Simulation summary

We ran PET-OMat-S (machine-learned potential) on the (001) surface of ZrGe3 (Cmcm) (5.7 Å film) and found that its specific surface energy is 1.0 J m-2.

We ran TM on the (100) surface of W5Ag3 (Immm) (8.3 Å film) (remark: doubtful: it includes the strain energy of another functional's geometry) and found that its specific surface energy is 3.0 J m-2.

When the (10-10) surface of CaPd2Sn (P63/mmc) (7.9 Å film) is calculated with HSE12 (remark: doubtful: it includes the strain energy of another functional's geometry), the specific surface energy is 1.1 J m-2.

When a (11-20) slab of CdCs2K2P2 (R-3m) (film thickness 14.4 Å) is calculated with DFT (PBEsol), the specific surface energy is 0.3 J m-2.

We ran PET-OMAD-S (machine-learned potential) on a (10-10) slab of CsI3Mg (P63/mmc) (film thickness 21.1 Å) and found that its specific surface energy is 0.0 J m-2.

When a (101) slab of CHf2In2Ti4 (I4/mmm) (film thickness 14.7 Å) is calculated with DFT (PBEsol) (remark: doubtful: the cells may differ in a second way, such as a distortion that only some of them made, so their differences needn't come from the stated change), the specific surface energy is 1.8 J m-2.

When the (001) surface of scheelite LuNbO4 (I41/a) (5.4 Å film) is calculated with MACE-MPA-0 (machine-learned potential), the specific surface energy is 0.8 J m-2.

We ran DFT (r2SCAN) on a (100) slab of ClCuIO2Sr2 (I4mm) (film thickness 5.9 Å) and found that its specific surface energy is 0.9 J m-2.

When the (010) surface of TiMo8 (C2/m) (6.6 Å film) is calculated with DFT (PBEsol), the specific surface energy is 3.2 J m-2.

When a (10-10) slab of CMgN2 (R-3m) (film thickness 5.6 Å) is calculated with hybrid DFT (HSE06) (remark: doubtful: it includes the strain energy of another functional's geometry), the specific surface energy is 1.1 J m-2.

When a (110) slab of Mo4NbW2 (Fmmm) (film thickness 5.1 Å) is calculated with r2SCAN+SOC (remark: doubtful: it includes the strain energy of another functional's geometry), the specific surface energy is 3.2 J m-2.

When a (010) slab of HfMoSb4 (Cm) (film thickness 5.4 Å) is calculated with r2SCAN+SOC (remark: doubtful: it includes the strain energy of another functional's geometry), the specific surface energy is 1.2 J m-2.